First-principles data

Calculations on In-site Ge (site 1 of 2) in monoclinic Y3Sc3In2N8 (Pm) (1-in-4 replacement) with HSE06 yield a calculated widest gap near the Fermi level of 0.742 eV, a calculated gap between filled and empty levels of 0.306 eV, a net spin moment of the cell of 1 μB and a largest spin moment on one atom of 0.311 μB.
Calculations on the (11-20) surface of Hf2N (P-3m1) (14.4 Å film) with v2-sregTM yield a density of states within about 0.2 eV of the Fermi level of 0.682 states/eV per atom.
Calculations on a (0001) slab of Fe7Ni2 (t_film ≈ 7 Å, surface ∥ parent {111}_cubic) with PBEsol+DMFT yield a largest lasting moment of a d shell in the paramagnet of 2.611 μB and a largest instantaneous moment of a d shell of 2.804 μB.
Calculations on orthorhombic Al5AsTeSe3 (Imm2) with r2SCAN-L yield a volume of 21 Å³/atom.
With RS-DDH, we obtain for neutral interstitial F in trigonal SrMn2F6 (P-31m) (supercell of 27 atoms) a net spin moment of the cell of 29 μB and a largest spin moment on one atom of 4.505 μB.
Calculations on Au-site Cu in orthorhombic Mg4La2PdAu (Amm2) (1-in-4 replacement) with PBEsol yield a substitution energy of 1.4 eV.
With mBEEF, we obtain for NiB (Cmcm) a density of states within about 0.4 eV of the Fermi level of 0.291 states/eV per atom.
With r2SCAN, we obtain for neutral Nb on the Te site in hexagonal LiNbTe2 (P6_3/mmc) (supercell of 32 atoms) a net spin moment of the cell of 1 μB and a largest spin moment on one atom of 0.521 μB.
With HSE03, we obtain for rhombohedral Ru2PtNiAl4 (R-3m) a calculated band gap of 0.0 eV.
Calculations on PtS2 (Fd-3m) with LDA yield a calculated smallest direct gap of 1.232 eV.
Calculations on Li3AgPb4Te4F4 (I-42m) with HSE06 yield an energy of mixing from AgPbTeF and LiPbTeF in the P4/nmm structure of -3.542 meV/atom.
Calculations on hexagonal ordered W0.75Mo0.25S1.5Te0.5 (P-6m2) with rev-vdW-DF2 yield a lattice constant a of 3.254 Å and a lattice constant c of 25.68 Å.